| compound | symmetry | theory | electrons per atom (filled shells, O 2p) | band centre from the valence band top (filled shells, O 2p) [eV] |
|---|---|---|---|---|
| NaMg3(HAsO4)2(AsO4) | C2/c | DFT-r2SCAN | 5.1 | -2.29 |